DFT results

MgPd2Sb2 [Pmmn] was studied in r2SCAN meta-GGA, where its optical absorption per unit volume of a small spherical particle in water between 400 and 700 nm equals 22 μm²/μm³ and its optical absorption per unit volume of a small spherical particle in water between 700 and 1350 nm equals 4.9 μm²/μm³.
Within HSE06 hybrid DFT, SbAs2 [C2/m, no. 12] is found to have a calculated fundamental gap including spin–orbit effects of 0.00 eV.
GaCuY2Ge2 [Pmm2, no. 25] was studied in r2SCAN meta-GGA, where its density of states at the Fermi level equals 0.38 per eV per atom.
Bi2Ag2Ca [P21/m, no. 11] was studied in r²SCAN+rVV10, where its DOS at the Fermi level (SOC included) equals 0.25 per eV per atom.
Within HSE06 hybrid DFT, Mo2N [Pbcn] is found to have a calculated band-gap energy of 0.00 eV. Experiment gives Mo2N (phase not stated) a band gap of 0 eV (a metal, no gap).
Within r²SCAN+U, SnULi2Cl8 [P-1, no. 2] is found to have an average Li Bader charge of 0.90 e, an average U Bader charge of 2.44 e, an average Sn Bader charge of 1.38 e and an average Cl Bader charge of -0.70 e.
WSb2O6 [P-1, no. 2] was studied in r2SCAN meta-GGA, where its mh* at 12° from [11−1] equals 0.55 m_e, its mh* at 2° from [1−10] equals 4.4 m_e and its hole band mass in a direction inclined at 17° to [001] equals 7.5 m_e.
Hg3Y [P63/mmc, no. 194] was studied in r2SCAN meta-GGA, where its Y 4d electron count per atom (filled states) equals 2.7, its centre of gravity of the occupied Y 4d states with respect to the Fermi energy equals -2.36 eV, its Hg 5d electron count per atom (filled states) equals 9.9 and its centre of gravity of the occupied Hg 5d states with respect to the Fermi energy equals -7.71 eV.
Tc5Si3 [I4/mcm] was studied in r2SCAN meta-GGA, where its elastic stiffness constant C11 equals 461 GPa, its elastic stiffness constant C12 equals 240 GPa, its elastic stiffness constant C13 equals 177 GPa, its elastic stiffness constant C33 equals 434 GPa, its elastic stiffness constant C44 equals 102 GPa and its elastic stiffness constant C66 equals 111 GPa.
Pd8GeAs2 [C2/m, no. 12] was studied in r2SCAN meta-GGA, where its density of states at the Fermi level equals 0.36 per eV per atom.
SnLiCl3 [R3c, no. 161] was studied in r²SCAN+rVV10, where its ΔE(VB1–VB2) equals 0.00 eV.
SnCaBa2S4 [P2/m, no. 10] was studied in r²SCAN+rVV10, where its formation energy from the elements equals -1.90 eV atom⁻¹.